Relaxed structures from a DFT study of interstitial Zr at the Lomer edge dislocation in Si (Fd-3m)

They can include metastable forms and reference structures, such as a clean host or a free molecule. Learned potentials proposed many of the starting structures, and made any amorphous part.

The defect in the dipole's cell (Si560Zr, charge +1, net moment 1 μB), relaxed in r2SCAN:
561
Lattice="19.118 -19.3038 -1.9265 19.1181 19.3038 1.9234 0 0 15.3992" pbc="T T T"
Si 19.222 -17.239 0.003
Si 21.233 -15.858 0
Si 17.443 -15.794 0.015
Si 15.892 -11.678 0
Si 19.631 -11.73 0
Si 23.464 -11.733 -0.002
Si 12.123 -11.561 -0.001
Si 25.441 -10.372 -0.002
Si 14.045 -10.296 -0.001
Si 17.78 -10.317 -0.001
Si 21.55 -10.34 -0.001
Si 8.27 -6.476 0
Si 12.106 -6.474 -0.001
Si 15.81 -6.313 -0.001
Si 19.502 -6.199 -0.002
Si 23.348 -6.184 -0.002
Si 27.254 -6.093 -0.002
Si 31.262 -6.028 -0.002
Si 10.188 -5.238 -0.001
Si 6.49 -5.024 0
Si 13.886 -5.024 -0.001
Si 17.556 -4.815 -0.001
Si 21.358 -4.808 -0.002
Si 25.223 -4.757 -0.002
Si 29.199 -4.696 -0.003
Si 33.34 -4.729 -0.002
Zr 29.543 -1.533 -0.005
Si 9.003 -1.245 -0.001
Si 11.382 -1.244 0
Si 5.424 -0.764 0
Si 14.964 -0.762 -0.001
Si 1.569 -0.703 0
Si 18.827 -0.708 -0.001
Si 22.687 -0.672 -0.002
Si 35.958 -0.66 -0.003
Si 26.605 -0.574 -0.002
Si 32.282 -0.436 -0.004
Si 18.871 -18.585 1.925
Si 17.605 -14.456 1.94
Si 21.403 -14.49 1.926
Si 19.55 -13.087 1.931
Si 23.4 -13.132 1.925
Si 15.829 -12.99 1.925
Si 10.19 -9.017 1.925
Si 14.041 -9.013 1.925
Si 17.772 -8.984 1.925
Si 21.537 -8.955 1.926
Si 25.426 -8.948 1.931
Si 29.303 -8.922 1.922
Si 8.26 -7.75 1.925
Si 12.119 -7.749 1.924
Si 15.883 -7.624 1.925
Si 19.613 -7.562 1.925
Si 23.451 -7.573 1.928
Si 27.345 -7.504 1.935
Si 10.191 -3.993 1.925
Si 6.587 -3.724 1.925
Si 13.794 -3.724 1.924
Si 17.363 -3.46 1.924
Si 21.166 -3.442 1.924
Si 25.054 -3.361 1.915
Si 33.526 -3.317 1.904
Si 29.099 -3.238 1.933
Si 8.505 -2.477 1.924
Si 11.877 -2.477 1.925
Si 4.998 -2.096 1.925
Si 15.384 -2.094 1.924
Si 19.166 -2.05 1.925
Si 22.992 -2.02 1.927
Si 35.616 -2.011 1.924
Si 26.926 -1.923 1.94
Si 31.764 -1.754 1.863
Si 7.946 1.899 1.925
Si 12.444 1.899 1.925
Si 3.953 2.027 1.926
Si 16.441 2.026 1.925
Si 20.297 2.057 1.926
Si 24.088 2.106 1.936
Si 27.645 2.434 1.932
Si 31.023 2.456 1.939
Si 10.194 3.117 1.925
Si 6.053 3.349 1.925
Si 14.337 3.349 1.925
Si 18.282 3.443 1.925
Si 22.103 3.47 1.927
Si 25.719 3.696 1.915
Si 32.938 3.727 1.924
Si 29.324 3.966 1.911
Si 8.254 7.487 1.925
Si 12.128 7.491 1.924
Si 16.035 7.576 1.925
Si 19.877 7.566 1.924
Si 23.616 7.615 1.922
Si 27.381 7.739 1.923
Si 10.189 8.931 1.924
Si 14.055 8.942 1.924
Si 17.953 8.962 1.924
Si 21.727 8.98 1.923
Si 25.458 9.004 1.923
Si 29.31 9.008 1.922
Si 23.683 12.99 1.923
Si 16.111 13.142 1.924
Si 19.981 13.108 1.924
Si 18.121 14.503 1.924
Si 21.934 14.488 1.924
Si 34.593 2.163 1.968
Si 21.227 -15.862 3.849
Si 15.889 -11.679 3.85
Si 12.119 -11.563 3.849
Si 14.042 -10.297 3.849
Si 17.778 -10.318 3.85
Si 8.271 -6.476 3.85
Si 12.108 -6.474 3.849
Si 15.814 -6.312 3.85
Si 19.513 -6.195 3.85
Si 23.375 -6.167 3.849
Si 31.284 -6.024 3.837
Si 10.189 -5.239 3.85
Si 6.491 -5.025 3.85
Si 13.889 -5.024 3.85
Si 17.563 -4.815 3.849
Si 33.344 -4.716 3.835
Si 9.002 -1.244 3.85
Si 14.964 -0.762 3.85
Si 32.032 -0.501 3.846
Si 7.551 0.549 3.85
Si 12.834 0.549 3.85
Si 16.77 0.673 3.85
Si 10.194 4.578 3.85
Si 14.214 4.747 3.85
Si 18.106 4.813 3.85
Si 25.618 5.005 3.842
Si 29.315 5.219 3.84
Si 12.153 6.043 3.85
Si 16.105 6.174 3.85
Si 23.688 6.298 3.844
Si 27.397 6.459 3.844
Si 31.23 6.467 3.846
Si 21.727 10.316 3.848
Si 25.457 10.288 3.848
Si 14.057 10.378 3.848
Si 17.956 10.352 3.849
Si 16.038 11.741 3.849
Si 19.883 11.74 3.849
Si 23.615 11.677 3.848
Si 12.125 11.826 3.846
Si 22.135 15.843 3.849
Si 18.328 15.873 3.848
Si 20.335 17.257 3.848
Si 19.213 -17.242 3.851
Si 17.414 -15.822 3.855
Si 19.633 -11.726 3.854
Si 23.464 -11.733 3.852
Si 25.44 -10.374 3.855
Si 21.551 -10.338 3.852
Si 27.321 -6.042 3.851
Si 21.373 -4.806 3.85
Si 25.261 -4.737 3.851
Si 29.293 -4.595 3.885
Si 11.382 -1.244 3.85
Si 5.42 -0.764 3.851
Si 1.559 -0.705 3.852
Si 18.83 -0.707 3.851
Si 22.696 -0.666 3.854
Si 35.933 -0.658 3.85
Si 26.631 -0.543 3.859
Si 3.617 0.673 3.851
Si 20.639 0.714 3.851
Si 24.504 0.767 3.856
Si 34.148 0.797 3.866
Si 28.135 1.209 3.856
Si 30.518 1.23 3.859
Si 6.174 4.746 3.85
Si 21.921 4.822 3.852
Si 33.017 5.026 3.851
Si 8.233 6.041 3.85
Si 19.97 6.201 3.85
Si 18.862 -18.588 5.773
Si 17.596 -14.467 5.774
Si 21.4 -14.492 5.774
Si 19.543 -13.094 5.774
Si 23.398 -13.134 5.775
Si 15.828 -12.991 5.774
Si 10.19 -9.017 5.774
Si 14.041 -9.014 5.774
Si 17.774 -8.983 5.774
Si 21.546 -8.947 5.774
Si 25.439 -8.932 5.775
Si 29.31 -8.914 5.771
Si 8.26 -7.751 5.775
Si 12.119 -7.749 5.774
Si 15.884 -7.625 5.774
Si 19.617 -7.561 5.774
Si 23.461 -7.565 5.775
Si 27.364 -7.482 5.779
Si 10.191 -3.993 5.774
Si 6.584 -3.724 5.775
Si 13.798 -3.723 5.774
Si 17.376 -3.459 5.774
Si 21.198 -3.435 5.774
Si 25.144 -3.34 5.775
Si 33.477 -3.334 5.771
Si 29.314 -3.083 5.773
Si 8.503 -2.477 5.774
Si 11.879 -2.477 5.775
Si 4.991 -2.097 5.775
Si 15.391 -2.095 5.774
Si 19.183 -2.051 5.775
Si 23.038 -2.019 5.776
Si 35.584 -2.013 5.772
Si 27.041 -1.897 5.776
Si 31.593 -1.878 5.758
Si 7.944 1.899 5.775
Si 12.443 1.9 5.775
Si 3.949 2.026 5.776
Si 16.44 2.027 5.775
Si 20.296 2.059 5.775
Si 24.09 2.102 5.778
Si 34.553 2.123 5.784
Si 27.627 2.462 5.771
Si 31.01 2.477 5.777
Si 10.194 3.117 5.775
Si 6.051 3.348 5.775
Si 14.336 3.349 5.775
Si 18.281 3.442 5.775
Si 22.106 3.465 5.776
Si 25.704 3.709 5.771
Si 32.932 3.723 5.774
Si 29.313 3.981 5.771
Si 8.256 7.489 5.776
Si 12.129 7.492 5.774
Si 16.034 7.578 5.774
Si 19.876 7.567 5.774
Si 23.618 7.612 5.771
Si 27.382 7.735 5.771
Si 10.191 8.934 5.775
Si 14.054 8.944 5.774
Si 17.953 8.963 5.774
Si 21.728 8.978 5.772
Si 25.459 9.001 5.771
Si 29.308 9.007 5.773
Si 23.684 12.989 5.774
Si 16.113 13.15 5.769
Si 19.982 13.108 5.774
Si 18.123 14.503 5.772
Si 21.934 14.487 5.774
Si 19.213 -17.243 7.696
Si 21.226 -15.863 7.697
Si 17.414 -15.823 7.692
Si 15.89 -11.679 7.698
Si 19.635 -11.725 7.694
Si 23.467 -11.73 7.697
Si 12.119 -11.563 7.699
Si 25.445 -10.368 7.697
Si 14.042 -10.298 7.699
Si 17.779 -10.318 7.698
Si 21.554 -10.336 7.696
Si 8.272 -6.476 7.7
Si 12.109 -6.474 7.699
Si 15.817 -6.312 7.699
Si 19.518 -6.194 7.698
Si 23.385 -6.163 7.698
Si 27.345 -6.024 7.697
Si 31.278 -6.019 7.697
Si 10.19 -5.239 7.699
Si 6.49 -5.025 7.699
Si 13.891 -5.024 7.699
Si 17.567 -4.815 7.698
Si 21.382 -4.806 7.698
Si 25.276 -4.739 7.698
Si 33.344 -4.73 7.698
Si 29.313 -4.556 7.697
Si 9.001 -1.244 7.699
Si 11.382 -1.244 7.699
Si 5.417 -0.764 7.699
Si 14.967 -0.762 7.698
Si 1.551 -0.706 7.7
Si 18.835 -0.707 7.699
Si 22.707 -0.664 7.698
Si 35.918 -0.661 7.697
Si 26.652 -0.541 7.698
Si 31.982 -0.535 7.697
Si 7.549 0.548 7.699
Si 12.835 0.548 7.699
Si 3.613 0.672 7.7
Si 16.773 0.672 7.699
Si 20.644 0.713 7.698
Si 24.516 0.766 7.698
Si 34.118 0.779 7.697
Si 28.128 1.232 7.697
Si 30.511 1.24 7.698
Si 10.194 4.579 7.7
Si 6.174 4.746 7.7
Si 14.213 4.748 7.699
Si 18.105 4.814 7.699
Si 21.92 4.821 7.699
Si 25.611 5.011 7.698
Si 33.018 5.025 7.698
Si 29.31 5.227 7.698
Si 8.234 6.042 7.7
Si 12.153 6.045 7.7
Si 16.104 6.176 7.7
Si 19.969 6.201 7.699
Si 23.683 6.302 7.698
Si 27.391 6.463 7.698
Si 31.229 6.465 7.697
Si 21.728 10.314 7.698
Si 25.459 10.284 7.698
Si 14.058 10.383 7.697
Si 17.955 10.355 7.698
Si 16.039 11.747 7.696
Si 19.885 11.74 7.698
Si 23.617 11.675 7.698
Si 12.129 11.836 7.698
Si 22.124 15.843 7.699
Si 18.303 15.871 7.699
Si 20.319 17.254 7.698
Si 18.871 -18.585 9.622
Si 17.604 -14.457 9.607
Si 21.402 -14.491 9.619
Si 19.549 -13.088 9.615
Si 23.399 -13.134 9.619
Si 15.828 -12.991 9.623
Si 10.19 -9.016 9.624
Si 14.042 -9.012 9.623
Si 17.775 -8.983 9.622
Si 21.544 -8.95 9.621
Si 25.439 -8.933 9.62
Si 29.31 -8.915 9.624
Si 8.26 -7.75 9.624
Si 12.12 -7.749 9.624
Si 15.885 -7.624 9.623
Si 19.617 -7.561 9.622
Si 23.46 -7.567 9.62
Si 27.363 -7.482 9.616
Si 10.191 -3.993 9.624
Si 6.584 -3.724 9.624
Si 13.799 -3.723 9.623
Si 17.376 -3.459 9.622
Si 21.198 -3.435 9.621
Si 25.144 -3.34 9.62
Si 33.476 -3.335 9.625
Si 29.314 -3.083 9.622
Si 8.503 -2.477 9.623
Si 11.879 -2.477 9.624
Si 4.991 -2.097 9.624
Si 15.391 -2.095 9.623
Si 19.183 -2.051 9.622
Si 23.038 -2.019 9.62
Si 35.584 -2.013 9.622
Si 27.04 -1.897 9.619
Si 31.593 -1.878 9.637
Si 7.944 1.899 9.623
Si 12.444 1.899 9.623
Si 3.949 2.026 9.623
Si 16.44 2.027 9.623
Si 20.296 2.059 9.622
Si 24.09 2.102 9.619
Si 34.552 2.123 9.61
Si 27.627 2.462 9.624
Si 31.01 2.476 9.619
Si 10.194 3.116 9.623
Si 6.051 3.347 9.623
Si 14.336 3.349 9.624
Si 18.281 3.442 9.623
Si 22.105 3.465 9.622
Si 25.704 3.708 9.624
Si 32.932 3.722 9.621
Si 29.313 3.981 9.625
Si 8.258 7.492 9.624
Si 12.129 7.495 9.624
Si 16.034 7.58 9.624
Si 19.875 7.569 9.623
Si 23.618 7.612 9.626
Si 27.382 7.735 9.625
Si 10.193 8.939 9.624
Si 14.054 8.948 9.624
Si 17.952 8.966 9.624
Si 21.728 8.978 9.625
Si 25.459 9.001 9.625
Si 29.309 9.007 9.623
Si 23.683 12.989 9.622
Si 16.116 13.144 9.624
Si 19.982 13.108 9.623
Si 18.12 14.5 9.624
Si 21.933 14.486 9.623
Si 19.221 -17.239 11.544
Si 21.232 -15.859 11.546
Si 17.442 -15.795 11.532
Si 15.891 -11.679 11.547
Si 19.631 -11.731 11.545
Si 23.464 -11.734 11.543
Si 12.123 -11.561 11.549
Si 25.44 -10.374 11.54
Si 14.045 -10.296 11.548
Si 17.78 -10.318 11.547
Si 21.55 -10.341 11.544
Si 8.271 -6.475 11.549
Si 12.108 -6.474 11.548
Si 15.815 -6.312 11.548
Si 19.513 -6.196 11.546
Si 23.374 -6.168 11.545
Si 27.32 -6.043 11.544
Si 10.189 -5.238 11.549
Si 6.49 -5.024 11.549
Si 13.889 -5.023 11.548
Si 17.563 -4.815 11.547
Si 21.373 -4.806 11.545
Si 25.261 -4.738 11.543
Si 29.293 -4.596 11.509
Si 9.002 -1.245 11.548
Si 11.382 -1.244 11.549
Si 5.42 -0.764 11.549
Si 14.964 -0.762 11.547
Si 1.559 -0.705 11.548
Si 18.83 -0.707 11.546
Si 22.696 -0.666 11.542
Si 35.933 -0.659 11.543
Si 26.63 -0.543 11.536
Si 32.033 -0.501 11.549
Si 7.551 0.549 11.548
Si 12.834 0.549 11.548
Si 3.617 0.673 11.548
Si 16.77 0.673 11.547
Si 20.638 0.714 11.545
Si 24.504 0.767 11.54
Si 34.147 0.797 11.528
Si 28.135 1.208 11.539
Si 30.518 1.23 11.536
Si 10.195 4.579 11.548
Si 6.175 4.746 11.547
Si 14.214 4.747 11.548
Si 18.106 4.814 11.548
Si 21.92 4.822 11.545
Si 33.017 5.025 11.544
Si 8.234 6.042 11.547
Si 12.154 6.045 11.548
Si 16.105 6.176 11.548
Si 19.969 6.202 11.547
Si 31.229 6.466 11.549
Si 21.726 10.316 11.548
Si 25.457 10.288 11.548
Si 19.883 11.741 11.549
Si 23.615 11.677 11.548
Si 22.124 15.843 11.548
Si 18.303 15.871 11.548
Si 20.319 17.254 11.548
Si 31.283 -6.024 11.558
Si 33.344 -4.716 11.561
Si 25.618 5.005 11.553
Si 29.315 5.218 11.555
Si 23.688 6.298 11.552
Si 27.396 6.459 11.552
Si 14.057 10.383 11.551
Si 17.955 10.355 11.55
Si 16.038 11.746 11.552
Si 12.129 11.836 11.55
Si 34.592 2.162 13.428
Si 18.886 -18.578 13.473
Si 17.6 -14.462 13.473
Si 21.402 -14.491 13.472
Si 19.547 -13.091 13.472
Si 23.4 -13.132 13.471
Si 15.831 -12.988 13.473
Si 10.19 -9.015 13.474
Si 14.042 -9.012 13.473
Si 17.773 -8.985 13.472
Si 21.537 -8.956 13.47
Si 25.426 -8.948 13.464
Si 29.303 -8.922 13.473
Si 8.26 -7.749 13.474
Si 12.12 -7.748 13.473
Si 15.884 -7.624 13.473
Si 19.613 -7.562 13.471
Si 23.451 -7.574 13.467
Si 27.345 -7.504 13.46
Si 10.191 -3.993 13.474
Si 6.588 -3.724 13.474
Si 13.794 -3.724 13.473
Si 17.363 -3.46 13.472
Si 21.165 -3.442 13.471
Si 25.052 -3.362 13.48
Si 33.526 -3.317 13.491
Si 29.095 -3.239 13.461
Si 8.505 -2.476 13.473
Si 11.877 -2.477 13.474
Si 4.998 -2.096 13.474
Si 15.384 -2.095 13.473
Si 19.165 -2.05 13.472
Si 22.991 -2.021 13.469
Si 35.616 -2.011 13.47
Si 26.924 -1.924 13.455
Si 31.764 -1.755 13.532
Si 7.946 1.899 13.473
Si 12.444 1.899 13.473
Si 3.953 2.027 13.472
Si 16.441 2.026 13.472
Si 20.297 2.058 13.471
Si 24.088 2.106 13.46
Si 27.644 2.434 13.463
Si 31.023 2.457 13.456
Si 10.195 3.117 13.473
Si 6.053 3.349 13.472
Si 14.337 3.349 13.473
Si 18.282 3.443 13.473
Si 22.103 3.47 13.47
Si 25.719 3.697 13.48
Si 32.938 3.727 13.471
Si 29.324 3.966 13.484
Si 8.256 7.488 13.472
Si 12.129 7.492 13.474
Si 16.034 7.577 13.474
Si 19.876 7.567 13.473
Si 23.616 7.615 13.473
Si 27.381 7.739 13.473
Si 10.191 8.934 13.473
Si 14.054 8.944 13.474
Si 17.953 8.962 13.474
Si 21.727 8.98 13.473
Si 25.458 9.004 13.473
Si 29.31 9.008 13.473
Si 23.683 12.991 13.473
Si 16.113 13.15 13.479
Si 19.981 13.109 13.474
Si 18.122 14.504 13.476
Si 21.934 14.488 13.473
Si 7.553 0.55 15.399
Si 12.834 0.55 15.399
Si 3.623 0.676 15.399
Si 16.77 0.674 15.398
Si 20.635 0.718 15.398
Si 24.471 0.795 15.398
Si 34.279 0.919 15.398
Si 28.148 1.196 15.397
Si 30.584 1.216 15.397
Si 10.194 4.578 15.398
Si 6.174 4.746 15.398
Si 14.215 4.746 15.399
Si 18.107 4.812 15.398
Si 21.922 4.82 15.398
Si 25.616 5.008 15.398
Si 33.023 5.025 15.397
Si 29.315 5.226 15.397
Si 8.233 6.041 15.398
Si 12.154 6.043 15.398
Si 16.105 6.174 15.399
Si 19.971 6.201 15.398
Si 23.686 6.3 15.398
Si 27.395 6.463 15.397
Si 31.234 6.467 15.397
Si 21.726 10.317 15.398
Si 25.457 10.289 15.398
Si 14.057 10.378 15.4
Si 17.956 10.352 15.399
Si 16.038 11.741 15.399
Si 19.882 11.741 15.398
Si 23.615 11.678 15.397
Si 12.124 11.826 15.402
Si 22.135 15.843 15.398
Si 18.328 15.873 15.4
Si 20.335 17.258 15.398
